PBEsol on HSE06 geometries gives F on O's site next to W on Hf's site in HfZrO4 (space group Pc) (polar orthorhombic phase, Hf and Zr in alternate (001) planes, charge 0, spin 3/2, on the O site with 2 Hf and 1 Zr at a mean 2.11 Å, about C1 symmetry, nucleus: Zr with 7 O at 2.04 to 2.25 Å, 3.35 Å from the atom with the most spin) (remark: hardly checked against measurements for such a metal; the isotropic part lacks core polarization) a ⁹¹Zr anisotropic hyperfine coupling constant b (A∥ = a + 2b) of 0.32 MHz.